First-principles data

am-InGaZnO4, Zn atom (bonded to 6 O; to 5 O without the defect; 3.24 Å from the defect) at an O vacancy (charge 0; the missing O was bonded to 1 In, 1 Ga and 2 Zn; nearest metals Ga at 1.7 Å, Zn at 1.8 Å, Zn at 2.3 Å, In at 2.4 Å and Zn at 3.2 Å) | DFT-r2SCAN (remark: such values missed their lab check; a learned potential made the glass) | nuclear quadrupole coupling constant C_Q of ⁶⁷Zn -5.4 MHz | quadrupolar asymmetry parameter ηQ 0.44